Q: What does DFT-PBEsol give for the band of the O-H stretch of OH bonded to B (one mode per cell) at the reacting site before the step B-O-H* + HfCl4 → B-O-HfCl3* + HCl (earlier: BCl3 binds at O-H and loses Cl as HCl, then H2O replaces the grafted group's Cl with OH, releasing HCl (twice)) on hydroxylated α-cristobalite SiO<sub>2</sub>(101) (single silanols, 4.9 OH/nm²) (in-plane cell area of 1.6 nm²) (remark: such values missed their lab check in r2SCAN+rVV10)?
A: The ν̃_harm is 3707 cm^-1.